amorphous SiO2 with 4.1 OH/nm², band of the rock of CH3 bonded to C (mixed with the C-C stretch of CH3 bonded to C; the higher in wavenumber of 2 such; 2 modes per cell) at the reacting site after the step O-H* + O-Hf(NEtMe)3* → (O)2Hf(NEtMe)2* + HNEtMe (earlier: Hf(NEtMe)4 binds at O-H and loses NEtMe as HNEtMe), 1.5 nm² cell | DFT-PBEsol (remark: not checked against measurements; one small patch, and a learned potential made the glass; the product may have lower forms) | IR intensity per cell with the field normal to the surface 3.7 km/mol
H/Si(001)-(2×1) (fully covered apart from the reacting sites), band of the symmetric Ge-H stretch of GeH3 bonded to Si (2 modes per cell) at the reacting site after the step Ge2H6(g) → GeH3* + GeH3* (at the two atoms of one dimer (bare Si and bare Si)), 2.4 nm² cell | DFT-PBEsol (remark: not checked against measurements; the product may have lower forms) | IR intensity per cell with the field normal to the surface 44 km/mol